Computed values

r²SCAN run on L21 Pd2TiIn finished: ΔHf = -0.62 eV atom⁻¹
r²SCAN run on cubic Cu3Se [I-43d] finished: ΔHf = 0.08 eV atom⁻¹
r²SCAN run on GdAl22Si6BO48 [Pm] finished: ΔHf = -3.16 eV atom⁻¹
r²SCAN+rVV10 run on SbAsTe3 [C2/m] finished: ΔHf = -0.05 eV atom⁻¹
r²SCAN+U+rVV10 run on B-V2O5 [C2/c] finished: ΔHf = -2.25 eV atom⁻¹; vs experiment: V2O5 (Pmmn): formation enthalpy -373 kcal/mol (298 K)
r²SCAN run on orthorhombic TaCo [Cmcm] finished: ΔHf = -0.14 eV atom⁻¹
HSE06+D3 run on orthorhombic Sb2Se3 [Pnma] finished: ΔHf = -0.26 eV atom⁻¹; vs experiment: formation enthalpy -128.7 kJ/mol (298.15 K)
r²SCAN run on tetragonal Co2BeZn [P4/mmm] finished: ΔHf = -0.07 eV atom⁻¹
r²SCAN+rVV10 run on half-Heusler YPdSb [F-43m] finished: ΔHf = -1.24 eV atom⁻¹
GGA-PBEsol run on orthorhombic K2MgAu9 [Pmm2] finished: ΔHf = -0.24 eV atom⁻¹
r²SCAN+rVV10 run on trigonal CaMgSnTe3 [P3m1] finished: ΔHf = -1.03 eV atom⁻¹
r²SCAN run on LuNi2Al3 [P6/mmm] finished: ΔHf = -0.64 eV atom⁻¹
r²SCAN run on hexagonal Zr4O2N3 [P6_3/mmc] finished: ΔHf = -2.35 eV atom⁻¹
r²SCAN run on hexagonal WSeS [P-6m2] finished: ΔHf = -0.75 eV atom⁻¹
rev-vdW-DF2 run on trigonal Ga2S3 [P-31m] finished: ΔHf = -0.66 eV atom⁻¹; vs experiment: Ga2S3 (Cc): formation enthalpy -122.8 kcal/mol (298 K)
GGA-PBEsol run on tetragonal ZrPt5Al [P4/mmm] finished: ΔHf = -0.93 eV atom⁻¹
r²SCAN run on cubic BaCuAl [P2_13] finished: ΔHf = -0.21 eV atom⁻¹
r²SCAN run on ThCo4Pb [I-4m2] finished: ΔHf = 0.08 eV atom⁻¹
r²SCAN run on rhombohedral AcPaHf2N4 [R-3m] finished: ΔHf = -1.69 eV atom⁻¹
r²SCAN+rVV10 run on orthorhombic ZnInSbTe [Pmn2_1] finished: ΔHf = -0.33 eV atom⁻¹
r²SCAN run on monoclinic Bi2Hf35Sn11O96 [P2] finished: ΔHf = -3.21 eV atom⁻¹
LDA run on tetragonal Zr3Te2 [I4/mmm] finished: ΔHf = -0.76 eV atom⁻¹
r²SCAN run on Ni2Pb3Bi4 [Pmn21] finished: ΔHf = 0.02 eV atom⁻¹
r²SCAN+rVV10 run on hexagonal NaC7Bi3 [P6/m] finished: ΔHf = -0.02 eV atom⁻¹